crystal & method & remark & reaction energy with each species adsorbed separately [eV] \\
\hline
*CH3NC(CH2)NCH2 + *O → *CH3NC(CH2)NCH + *OH on Ru(10-11) & r2SCAN+rVV10//rev-vdW-DF2 & not checked against measurements & 0.17 \\